Simulation summary

Task: estimate the PBEsol on HSE06 geometries result for vanadium (V, which isn't a vacancy) on Si's site next to a vacancy of C in 4H-SiC (space group P63mc) (4H polytype, charge -2, spin 1/2, on the hexagonal site of C and the quasi-cubic site of Si, about Cs symmetry, nucleus: C with 3 Si at 1.84 to 1.85 Å and 1 V at 2.12 Å, 2.12 Å from the atom with the most spin, mean of 2 alike).
Answer: isotropic ¹³C hyperfine coupling constant -9.20 MHz, anisotropic ¹³C HFC A_aniso (A∥ = A_iso + 2A_aniso) 1.39 MHz and net unpaired spin inside the atomic Voronoi polyhedron 0.009 electrons